Simulation summary

Q: What does HISS give for an O vacancy near the interface of SiO2 on Si0.5Ge0.5(001) strained to Si (5.6 Å from interface 2 in a-SiO2, coordinated by 2 Si) (remark: one site in one model; shallow levels aren't counted)?
A: The defect charge q stable over the whole Si0.5Ge0.5 bandgap is 0.00 e.

Q: What does HISS give for a Si dangling bond (backed by two Si and one Ge) with added F near the interface of HfO2/SiO2 on Si0.5Ge0.5(001) strained to Si (d = 0.6 Å into Si0.5Ge0.5, measured from interface 1 (SiO2 on the upper (001) face of Si0.5Ge0.5)) (remark: one site in one model; shallow levels aren't counted; a lower structure may be missing)?
A: The defect charge q stable over the whole Si0.5Ge0.5 bandgap is 0.00 e.